Q: What does revTPSS give for the Na-Hg-Sn compound Na6HgSn2 (C2/m) (remark: doubtful: it includes the strain energy of another functional's geometry)?
A: The formation energy from the elements is -0.22 eV atom⁻¹.

Q: What does DFT-r2SCAN give for the Mn-Ga-Tl compound Mn4GaTl (Cmmm) (remark: doubtful: a missing or small moment may come from starting with too little spin, or none)?
A: The formation energy from the elements is 0.63 eV atom⁻¹.

Task: estimate the DFT-PBEsol result for La3NbO7 (Cmcm).
Answer: formation energy from the elements -3.36 eV atom⁻¹

Q: What does DFT-PBEsol give for Nd2MnO4 (neodymium manganese oxide) (I4/mmm)?
A: The formation energy from the elements is -2.77 eV atom⁻¹.

Q: What does DFT-PBEsol give for Ru4Rh3Co (Pm)?
A: The formation energy from the elements is 0.05 eV atom⁻¹.

Task: estimate the DFT-HSE06 result for Mo4TiSSe9 (P3m1) (remark: doubtful: it includes the strain energy of another functional's geometry).
Answer: formation energy from the elements -0.58 eV atom⁻¹

Q: What does DFT-r2SCAN give for Na4Li4HfSnO8 (P-1)?
A: The formation energy from the elements is -2.28 eV atom⁻¹.

Q: What does vdW-DF-C09 give for the Ti-Sn compound Ti3Sn (Pm-3m)?
A: The formation energy from the elements is -0.29 eV atom⁻¹.

Q: What does optPBE-vdW give for the La-Ir-Ru-Ni compound La2IrRu2Ni (C2/m)?
A: The formation energy from the elements is -0.40 eV atom⁻¹.

Task: estimate the PET-OMat-S (machine-learned potential) result for the Co-Mn compound Co5Mn3 (Pmm2).
Answer: formation energy from the elements 0.03 eV atom⁻¹

Task: estimate the SevenNet-l3i5 (machine-learned potential) result for the Ni-Pd-Cd compound NiPd5Cd2 (I4/mmm).
Answer: formation energy from the elements -0.19 eV atom⁻¹

Task: estimate the DFT-PBEsol result for Cd2Sc3AlO8 (R-3m).
Answer: formation energy from the elements -2.80 eV atom⁻¹